monoclinic La5Ti4O15 (P21/c); r²SCAN+U; electron density-of-states effective mass: 5.7 m0; effective conduction band density of states (300 K): 3.4e+20 per cm³; separation between the lowest conduction band and the next one of the same spin: 0.00 eV; ΔE from CBM to opposite-spin CBM: 0.12 eV; hole effective mass: 1.8 m0; hole DOS effective mass: 1.7 m0
orthorhombic CsRbPdF4 (Pmmm); r²SCAN; electron density-of-states effective mass: 7.4 m0; effective conduction band density of states (300 K): 5.1e+20 per cm³; energy separation between the two lowest conduction bands: 3.12 eV; hole effective mass: 2.3 m0; hole DOS effective mass: 9.0 m0; effective density of states at the valence band edge at room temperature: 6.7e+20 per cm³
rhombohedral Cd2TeSe (R3m); r²SCAN+rVV10; electron density-of-states effective mass: 0.093 m0; effective conduction band density of states (300 K): 7.1e+17 per cm³; energy separation between the two lowest conduction bands: 1.85 eV; hole effective mass: 0.56 m0; hole DOS effective mass: 1.3 m0; effective density of states at the valence band edge at room temperature: 3.7e+19 per cm³
Cs3AcNb2O8 (P-3m1); r²SCAN; electron density-of-states effective mass: 1.6 m0; effective conduction band density of states (300 K): 5.1e+19 per cm³; energy separation between the two lowest conduction bands: 0.00 eV; hole effective mass: 7.4 m0; hole DOS effective mass: 13 m0; effective density of states at the valence band edge at room temperature: 1.2e+21 per cm³
NiGa2O4 (Imma); r²SCAN+U; electron density-of-states effective mass: 0.34 m0; effective conduction band density of states (300 K): 5e+18 per cm³; separation between the lowest conduction band and the next one of the same spin: 0.31 eV; hole effective mass: 1.8 m0; hole DOS effective mass: 3.1 m0; effective density of states at the valence band edge at room temperature: 1.3e+20 per cm³
triclinic C26H8F2N4S4 (P-1); r²SCAN+rVV10; electron density-of-states effective mass: 3.3 m0; effective conduction band density of states (300 K): 1.5e+20 per cm³; energy separation between the two lowest conduction bands: 2.11 eV; hole effective mass: 7.3 m0; hole DOS effective mass: 9.8 m0; effective density of states at the valence band edge at room temperature: 7.7e+20 per cm³
monoclinic La4MnSe7 (Cm); r²SCAN+rVV10; electron density-of-states effective mass: 0.76 m0; effective conduction band density of states (300 K): 1.7e+19 per cm³; separation between the lowest conduction band and the next one of the same spin: 0.33 eV; hole effective mass: 3.4 m0; hole DOS effective mass: 3.9 m0; effective density of states at the valence band edge at room temperature: 1.9e+20 per cm³
K2PdS2 (Immm); r²SCAN; electron density-of-states effective mass: 3.4 m0; effective conduction band density of states (300 K): 1.6e+20 per cm³; energy separation between the two lowest conduction bands: 2.70 eV; hole effective mass: 1.8 m0; hole DOS effective mass: 7.6 m0; effective density of states at the valence band edge at room temperature: 5.2e+20 per cm³
monoclinic C6H4N10S2Zn (C2/c); r²SCAN+rVV10; electron density-of-states effective mass: 3.1 m0; effective conduction band density of states (300 K): 1.4e+20 per cm³; energy separation between the two lowest conduction bands: 0.00 eV; hole effective mass: 6.9 m0; hole DOS effective mass: 9.7 m0; effective density of states at the valence band edge at room temperature: 7.5e+20 per cm³
monoclinic NaRaScSi2O7 (P21/m); r²SCAN; electron density-of-states effective mass: 0.49 m0; effective conduction band density of states (300 K): 8.6e+18 per cm³; energy separation between the two lowest conduction bands: 0.24 eV; hole effective mass: 2.7 m0; hole DOS effective mass: 3.1 m0; effective density of states at the valence band edge at room temperature: 1.4e+20 per cm³
tetragonal GdMoO4 (I41/amd); r²SCAN+U; electron density-of-states effective mass: 3.9 m0; effective conduction band density of states (300 K): 1.9e+20 per cm³; separation between the lowest conduction band and the next one of the same spin: 0.10 eV; hole effective mass: 3.9 m0; hole DOS effective mass: 3.5 m0; effective density of states at the valence band edge at room temperature: 1.7e+20 per cm³
orthorhombic Cs3TlTe4 (Immm); r²SCAN+rVV10; electron density-of-states effective mass: 1.5 m0; effective conduction band density of states (300 K): 4.6e+19 per cm³; energy separation between the two lowest conduction bands: 1.16 eV; hole effective mass: 2.2 m0; hole DOS effective mass: 6.9 m0; effective density of states at the valence band edge at room temperature: 4.6e+20 per cm³